{"formula": "Al4N3P", "sg": "Pm", "xc": "PET-MAD-S 1.6+D3(BJ) (machine-learned potential)", "formation energy from the elements [eV/atom]": -1.19}
{"formula": "Mn5Hg2S6Se", "sg": "Imm2", "xc": "HSE", "remark": "not the ground state", "total magnetic moment per atom [μ_B/atom]": 1.79}
{"formula": "ordered Sc0.25In0.25Al0.5N", "sg": "P-4m2", "case": "(001) in-plane biaxial strain of +2.4%", "xc": "PET-OMat-S (machine-learned potential)", "ΔE vs. the undeformed cell [meV atom⁻¹]": 8.447, "average of the two in-plane principal stresses (tension taken as positive) [GPa]": 4.258}
{"formula": "Hf2SnSe5Te", "sg": "Cm", "xc": "LDA", "near-Fermi-level density of states (DOS, window half-width ≈ 0.4 eV) [states/eV per atom]": 0.229}
{"formula": "BaCa2I6", "sg": "R-3m", "xc": "r2SCAN+rVV10", "reciprocal of the direction-averaged inverse hole effective mass [m₀]": 0.874}
{"formula": "Hf2InN2", "sg": "P2/m", "xc": "optB86b-vdW", "remark": "doubtful: it includes the strain energy of another functional's geometry", "formation energy from the elements [eV/atom]": -1.20}
{"formula": "GaAl3N3As", "sg": "Pm", "case": "uniaxial [100] strain of +1.6%", "xc": "r²SCAN", "d_max from N to its first coordination shell [Å]": 2.140, "mean transverse strain ε_trans [%]": -0.344}
{"formula": "ordered Mg0.5Zn0.5Se", "sg": "R3m", "xc": "GGA-PBEsol", "volume per atom [Å³/atom]": 24.2}
{"formula": "Hf3NbRu2", "sg": "I-4m2", "xc": "MACE-MPA-0 (machine-learned potential)", "B0 [GPa]": 164}
{"formula": "AlGeP", "sg": "R3m", "case": "keeping the AlSiP lattice", "xc": "SCAN+rVV10", "calculated Eg^dir [eV]": 1.514}
{"formula": "ordered Lu2Se2.5S0.5", "sg": "P-1", "xc": "GGA-PBEsol", "B0 [GPa]": 52}
{"formula": "Mg2Sc6O", "sg": "Fm-3m", "xc": "GGA-PBEsol", "formation energy from the elements [eV/atom]": -0.69}
{"formula": "TiCuSi2", "sg": "P4/nmm", "xc": "GGA-PBEsol", "formation energy from the elements [eV/atom]": -0.53}
{"formula": "Al4NPAs2", "sg": "Amm2", "xc": "GFN1-xTB (tight binding)", "volume per atom [Å³/atom]": 19.0}
{"formula": "Cd2Mg2S3Te", "sg": "R3m", "xc": "r²SCAN", "remark": "without LO-TO splitting", "highest phonon wavenumber at q = 0 (without LO–TO splitting) [cm^-1]": 367}
{"formula": "InGa4Bi5", "sg": "I-4m2", "case": "on the lattice of InGa4Sb5", "xc": "r²SCAN", "average distance from each atom to its closest neighbor [Å]": 2.679, "mean bond length between the Bi site and its 4 nearest neighbours [Å]": 2.694}